Calculated properties

Within r2SCAN+rVV10, the etch step *SnF2 + HCl(g) → *SnF2-Cl + H (on 1 O) (HCl splitting its H-Cl bond) on fluorine-terminated rutile SnO₂(110), terminal F 4.7 nm⁻², bridging F 4.7 nm⁻² (Sn site with starting neighbours O 2.02, O 2.02, O 2.03, O 2.03, F 2.08, F 2.08 Å, cell area 1.29 nm²) (remark: sensitive to the slab's thickness) is found to have a Sn-Cl distance at the transition state (a bond that the reaction forms) of 2.59 Å, a scissile Cl–H bond length in the transition structure of 1.63 Å and a transition-state imaginary frequency ν‡ (lower limit) of 420 1/cm. Within rev-vdW-DF2//r2SCAN+rVV10, GaMe3 adsorbed on α-cristobalite SiO2(101) with 4.9 OCH3 per nm² (molecular adsorption, coverage 0.61 nm⁻²) (remark: not checked against measurements; at best metastable, as a reacted form is lower in r2SCAN+rVV10) is found to have an adsorption energy E_ads (negative = exothermic) of -0.53 eV. Ir on Ti's site in rutile TiO2 (space group P42/mnm) (charge +2, spin 3/2, about D2h symmetry, nucleus: Ti with 6 O at 1.86 to 2.06 Å, 3.06 Å from the atom with the most spin, mean of 2 alike) was studied in PBEsol on HSE06 geometries, where its Voronoi atomic spin population ρ equals 0.011 electrons. the reaction SiH3N(CH3)2* → N(CH3)2* + SiH3* on Si-terminated CoSi2(111) precovered with 3.6 N(CH3)2 per nm² (surface cell area 1.12 nm²) was studied in r2SCAN+rVV10//rev-vdW-DF2 (remark: the same calculation in rev-vdW-DF2 missed its lab check on clean surfaces' barriers; the barrier may be too high, as the path starts above the reactants' lowest state; the layer rearranges into a higher form than its reference, and a lower one may exist; the path may rise further; a lower path may have been missed; only an estimate, as no saddle converged), where its forward activation barrier from the adsorbed reactant equals 1.83 eV and its ETS relative to the gas-phase reactant equals 1.33 eV. W(CO)6 adsorbed on θ-TaN(0001), with a full layer of NH in the places of the next N (coverage 1.12 per nm², intact) was studied in r2SCAN+rVV10 (remark: an idealized termination), where its net Bader charge of the adsorbate equals -0.07 e and its work function change upon adsorption equals 0.23 eV. Sb solute atom at an B lattice site, coherent TB on (111), in BAs (space group F4̄3m) (rotation twin, charge state 0, relative to the same site in the bulk) was studied in HSE06 on r2SCAN geometries (VASP) (remark: not checked against measurements), where its relative energy of the site in a hexagonally stacked layer 1.1 Å from the fault centre towards the anion-terminated face equals -0.025 eV and its site energy ΔE in a cubic stacking environment, 1.7 Å from the centre of the planar defect towards the cation-terminated face equals -0.423 eV. The band of the O-H stretch of OH bonded to two Al (the higher in wavenumber of 2 such; 3 modes per cell) at the reacting site before the step Ru(chd)(CO)3 → Ru(chd)(CO)2* + CO (chd = 1,3-cyclohexadiene) on hydroxylated α-Al2O3(0001), with 15.3 bridging OH per nm² (1.4 nm² cell) was studied in r2SCAN+rVV10, where its average interatomic distance in the bonds that stretch equals 0.957 Å and its Cartesian spring constant between the bonded atoms along the internuclear axis equals 51.1 eV/Å². Within r2SCAN+rVV10//rev-vdW-DF2, SiH2I2 adsorbed on Si-terminated MnP-type RhSi(011) (axes b < a < c) precovered with 4.4 CH2CHCH2 per nm² (surface cell area 1.58 nm²) (remark: the same calculation in rev-vdW-DF2 missed its lab check on clean surfaces; an adsorbed state may be short-lived; it may split as it lands; it binds differently on the clean surface) is found to have an adsorption energy difference from the bare surface (positive if weaker) of 0.32 eV. SiH₃N(CH₃)₂* on Si-terminated NiSi₂(111) precovered by CH₂CHCH₂* at 5.2 nm⁻² (surface cell area 1.15 nm²) was studied in RPBE//rev-vdW-DF2 (remark: the same calculation in rev-vdW-DF2 missed its lab check on clean surfaces; the surface itself rearranges; the layer has a lower arrangement that the search missed; the search may have missed a lower arrangement of the layer; it binds differently on the clean surface), where its adsorption energy difference from the bare surface (positive if weaker) equals 0.07 eV. Within HSE06 on r2SCAN+rVV10 geometries, layered hexagonal AlN co-doped with 8.33 cat% Ca and 8.33 cat% Zr, held flat (pinned to the wurtzite polymorph's (0001) surface mesh, biaxial in-plane strain of -1%, cation disorder from a single Al₄₀Ca₄Zr₄N₄₈ SQS) (remark: not checked against measurements) is found to have an energy of the highest occupied state measured from the wurtzite film's, with the anions as the common reference of 0.83 eV and a lowest unoccupied level with respect to that of the wurtzite film, using the anions for alignment of 0.11 eV. Within CCSD(T)//ωB97X-D3(BJ), the gas-phase ion-pair formation e⁻ + AuMe(PMe3) → Au(PMe3)⁺ + CH3⁻ + e⁻ (remark: not checked against measurements) is found to have a thermodynamic energy threshold E_thr at 0 K of 8.83 eV. A Zn atom (neighbours O at 1.92, 1.93 and 1.95 Å; H at 1.71 Å; nearest metal Ga at 3.12 Å; 1.71 Å from the defect) at an O vacancy holding one H (charge +1; as H on metal; the missing O was bonded to 2 In, 1 Ga and 1 Zn; nearest metals Zn at 2.0 Å, In at 2.2 Å, In at 2.3 Å, Ga at 2.5 Å and In at 3.3 Å) in a-InGaZnO (In:Ga:Zn = 1:2:1) was studied in LAK ΔSCF on r2SCAN geometries (remark: not checked against measurements; a learned potential made the glass; without the cell's charged background, about 0.2 eV higher per unit of positive charge), where its Zn 2p BE shift vs. mean Zn BE of the defect-free film equals 0.03 eV. Within HSE06 ΔSCF on r2SCAN+rVV10 geometries, an F atom (bonded to C) of intact adsorbed CF2 on amorphous HfO2 with 6.7 OH per nm² (coverage 0.84 per nm²) (remark: not checked against measurements; one small patch, and a learned potential made the glass; partly dissociated, with a bond stretched by over 18%; at best metastable, as a reacted form is lower; a bond of the surface opens) is found to have a F 1s binding energy shift relative to F bonded to C in gas-phase CF₂ of -4.77 eV. Within r2SCAN+rVV10, a Ga₂S₃ monolayer in the α-In₂Se₃ structural family (at +1% biaxial strain, in a form with both metals fourfold, on the polar form's lattice) (remark: not checked against measurements) is found to have an E − E_polar of 72.98 meV per 5-atom cell. Within DFT (r2SCAN), Re on Ga's site in zinc-blende GaAs (space group F-43m) (in its lowest form at each charge) is found to have a (0/+1) CTL above the VBM of 0.14 eV, a linear pressure coefficient of ε(+1/0) − E_VBM of -16 meV/GPa and a pressure derivative of the (+1/0) level depth below the conduction-band minimum of 126 meV/GPa. A free-standing 0.76 nm thick (10-10) film of Ti (space group P63/mmc) (6 atomic layers, both faces Ti-terminated and cut 0.85 Å above the next layer, 300 K, current along [1-210], by projection on atomic spheres) was studied in DFT (r2SCAN) (remark: a lower magnetic state may have been missed; the relaxation wasn't fully converged; magnetic here, unlike the bulk, perhaps spuriously; functionals differ widely on its moments), where its layer-resolved ballistic conductance fraction (layer 1 from the top) equals 22.2 %, its layer-resolved ballistic conductance fraction (layer 2 from the top) equals 16.1 % and its layer-resolved ballistic conductance fraction (layer 3 from the top) equals 11.6 %.